First-principles data

1. 2H-tungsten diselenide (space group P63/mmc, No. 194), Rh_W center: G0W0 from r²SCAN + r²SCAN+rVV10 relaxation energies (remark: less sure for a partly filled d or f shell; a charge may not be stable; not converged with the cell's size; not checked against measurements) E(-/2-) - E_VBM 1.46 eV
2. c-boron nitride, Fe_B center, lowest-energy configuration for each charge state: DD-r²SCAN (remark: not checked against measurements) E(0/-) - E_VBM 3.74 eV, pressure coefficient of ε(0/-1) − EV 4 meV/GPa, pressure dependence of the (0/-1) level depth below EC, d(EC − ET)/dP 0 meV/GPa
3. wurtzite gallium nitride, (v_N + Sn_Ga) complex, total magnetic moment 1 μB for q = +1 and 0 μB for q = 0: HSE06 E(+/0) - E_VBM 2.57 eV, E_CBM - E(+/0) 0.64 eV
4. sinoite (disilicon dinitride oxide), B_N center: r²SCAN with HSE06 band edges (remark: a charge may not be stable; an unsure finite-size correction; the carriers may be the host's own; the host's gap may be too narrow) E(4+/3+) - E_VBM 0.28 eV, E_CBM - E(4+/3+) 6.33 eV